{"formula": "α-TiPt (001) surface", "case": "19.3 Å film", "xc": "DFT (PBE)", "DOS within ~0.2 eV of EF [states/eV per atom]": 0.998}
{"formula": "Al (001) surface", "case": "4.0 Å film", "xc": "DFT-LDA", "remark": "doubtful: the k-mesh, or the interpolation on it, may be too coarse", "DOS within ~0.2 eV of EF [states/eV per atom]": 0.427}
{"formula": "ordered PtGe0.5Si0.5 (100) surface", "sg": "Pmn21", "case": "7.2 Å film", "xc": "revPBE", "DOS within ~0.2 eV of EF [states/eV per atom]": 0.388}
{"formula": "TaNbC2", "sg": "P4/mmm", "case": "(110) surface, 6.7 Å film", "xc": "DFT (PBEsol)", "DOS within ~0.2 eV of EF [states/eV per atom]": 0.409}
{"formula": "Fe", "sg": "Fm-3m", "case": "(111) surface, 3.9 Å film", "xc": "DFT (r2SCAN)", "remark": "doubtful", "DOS within ~0.2 eV of EF [states/eV per atom]": 1.895}
{"formula": "AgCu2Sn (100) surface", "sg": "Ama2", "case": "4.4 Å film", "xc": "DFT (PBE)", "DOS within ~0.2 eV of EF [states/eV per atom]": 0.462}
{"formula": "MnSb4", "case": "(110)-oriented film, about 8 Å thick", "xc": "DFT (PBE)", "DOS within ~0.2 eV of EF [states/eV per atom]": 0.547, "DOS spin polarization near EF [%]": 10.18, "highest spin moment of any atom [μ_B]": 3.426}
{"formula": "face-centered cubic Ac", "xc": "DFT-LDA", "DOS within ~0.2 eV of EF [states/eV per atom]": 1.979}
{"formula": "MoIr (10-10) surface", "sg": "R-3m", "case": "5.5 Å film", "xc": "revPBE", "DOS within ~0.2 eV of EF [states/eV per atom]": 1.131}
{"formula": "YSc (11-20) surface", "sg": "P-6m2", "case": "5.2 Å film", "xc": "DFT-LDA", "DOS within ~0.2 eV of EF [states/eV per atom]": 2.166}
{"formula": "HfZr2CN2", "sg": "Imm2", "case": "(010) surface, 9.1 Å film", "xc": "DFT (PBE)", "DOS within ~0.2 eV of EF [states/eV per atom]": 0.217}
{"formula": "B2S2Te", "sg": "P-3m1", "case": "atomically thin sheet, 3 layers", "xc": "DFT-LDA", "remark": "doubtful: differences from other cells or methods may come from unequal k-meshes, smearings or other settings", "DOS within ~0.2 eV of EF [states/eV per atom]": 0.296}